Computed values

r2SCAN on HSE06 geometries predicts that the N_Si–Au_Si pair in Si-I (charge -1, spin 1/2, about Cs symmetry, nucleus: Au with 3 Si at 2.36 to 2.38 Å, part of the defect and with the most spin) (remark: transition-metal guests' couplings missed their lab check; the orbital term is left out, and may be large) has an isotropic ¹⁹⁷Au hyperfine coupling a of -46.1 MHz and an axial ¹⁹⁷Au hyperfine coupling b (A∥ = a + 2b) of 19.5 MHz.